reaction Rh(acac)(cod)* → Rh(cyclo[CCH2CH2CHCHCH2CH2CH])(acac)* + H* on Rh(211) precovered with 4.5 Si per nm², 1.78 nm² cell, acac: acetylacetonate, cod: 1,5-cyclooctadiene by rev-vdW-DF2 (remark: this method missed its lab check on clean surfaces' barriers; the clean surface was searched harder than the layer; it binds differently on the clean surface) -> change in transition-state energy from the clean surface, with both energies relative to the gas 0.61 eV
BH3* → BH2* + H* on Ir(111) precovered with 7.8 Cl/nm², 1.03 nm² cell by RPBE//rev-vdW-DF2 (remark: the search may have missed a lower arrangement of the layer; the saddle is mainly another motion than the bond's breaking; the clean surface's value is doubtful; further bonds break past the saddle; the top lies below the separated reactants or products) -> change in transition-state energy from the clean surface, with both energies relative to the gas 1.22 eV